Simulation summary

Formula; Symmetry; System; Theory; Result
Fe-Co-Ni compound Fe3Co2Ni; P-3m1; (11-20) slab, thickness t = 8.0 Å; r2SCAN+rVV10; WF 4.9 eV
ordered Si0.5Sn0.5; R-3m; -; PET-OMAD-S (machine-learned potential); mean atomic volume 27 Å3/atom
W-Co compound WCo; P-6m2; (11-20) slab, thickness t = 5.4 Å; PBE; total magnetic moment per atom 0.3 μB per atom
B20-type MnGe(001); -; thickness t = 9.4 Å; PBEsol; total magnetic moment per atom 1.0 μB per atom